According to r²SCAN, orthorhombic LaPtSiGe (space group Amm2) has an average distance from Ge to its 3 nearest neighbors of 2.495 angstrom. At the HSE level, monoclinic Cs2PbGeSb2 (space group Cm) shows an average distance from Ge to its 3 nearest neighbors of 2.788 angstrom and an average distance from Pb to its 3 nearest neighbors of 2.995 angstrom.